Calculated properties

According to HSE06 on r2SCAN geometries, a Ga atom (bonded to 5 O; 3.95 Å from the defect) at an O vacancy holding one H (charge +1; as H on metal; the missing O was bonded to 3 Ga; nearest metals Ga at 1.9 Å, Ga at 2.3 Å, Ga at 2.3 Å, Zn at 2.5 Å and Ga at 3.4 Å) in amorphous multicomponent oxide with In, Ga and Zn cations in a mole ratio of 1:2:1 (remark: such values missed their lab check; a learned potential made the glass) has a NQCC C_Q for Ga-71 of 20.8 MHz.

According to HSE06 on r2SCAN geometries, a Ga atom (bonded to 4 O at 1.83 to 1.91 Å) in indium gallium oxide (amorphous, 3 In per 1 Ga) (defect-free, quenched sample 1) (remark: such values missed their lab check; a learned potential made the glass) has a NQCC C_Q for Ga-71 of 14.1 MHz.